Simulation summary

Task: estimate the r2SCAN+rVV10 result for the band of the skeletal bend at C bonded to two C and Si (mixed with the C-C stretch of CH bonded to two C; Si-C stretch of C bonded to two C and Si; one mode per cell) at the reacting site after the step O-H* + SiPh(OMe)3 → O-SiPh(OMe)2* + MeOH on a-SiO2 (4.1 OH/nm²) (cell area 1.5 nm²) (remark: one small patch, and a learned potential made the glass; the product may have lower forms).
Answer: weight of the assigned motion in the band 26 %

Q: What does r2SCAN+rVV10 give for the band of the twist of CH2 bonded to C and Si (mixed with the rock of CH3 bonded to C; the lower in wavenumber of 2 such; one mode per cell) at the reacting site after the step Si-H* + Si(nPr)(OMe)3 → Si-Si(nPr)(OMe)2* + MeOH on Si(100)-(2×1):H with one H bonded to each Si of every dimer (cell area 1.2 nm²) (remark: the product may have lower forms)?
A: The weight of the assigned motion in the band is 48 %.